{"formula": "MoSi2", "sg": "I4/mmm", "case": "C11b structure, in shear on (001) along [100], other stresses relaxed", "xc": "DFT (PBEsol)", "true shear stress (at 21% shear strain) [GPa]": 35.1, "true shear stress (at 24.5% shear strain) [GPa]": 36.4, "true shear stress (at 26.2% shear strain) [GPa]": 35.4, "true shear stress (at 28% shear strain) [GPa]": 31.7}
{"formula": "CdSe", "sg": "F-43m", "case": "shifted antiphase boundary on (110), after sliding sideways from the ideal structure", "xc": "r2SCAN meta-GGA", "expansion normal to the fault [Å]": 0.37}
{"formula": "InGaZnO4", "sg": "P2/m", "case": "interstitial F next to interstitial H, Ga and Zn ordered in rows, charge 0", "xc": "r2SCAN meta-GGA", "remark": "such values missed their lab check", "initial-state O 1s binding-energy shift from the perfect crystal (one atom 1.4 Å from the defect's centre) [eV]": 0.54, "initial-state O 1s binding-energy shift from the perfect crystal (one atom 2.2 Å from the defect's centre) [eV]": 0.22, "initial-state O 1s binding-energy shift from the perfect crystal (one atom 2.5 Å from the defect's centre) [eV]": 0.01, "initial-state O 1s binding-energy shift from the perfect crystal (one atom 2.9 Å from the defect's centre) [eV]": 0.16, "initial-state O 1s binding-energy shift from the perfect crystal (one atom 3.0 Å from the defect's centre, the 3rd highest in value of 3 sorts there) [eV]": -0.60, "initial-state O 1s binding-energy shift from the perfect crystal (one atom 3.0 Å from the defect's centre, the 2nd highest in value of 3 sorts there) [eV]": -0.39}
{"formula": "iPrOH adsorbed on W(110), with half a layer of O in threefold hollows (2×1)", "case": "intact molecule, surface coverage 0.88 nm^-2", "xc": "r2SCAN+rVV10", "remark": "not checked against measurements", "adsorption energy (negative if bound) [eV]": -1.11}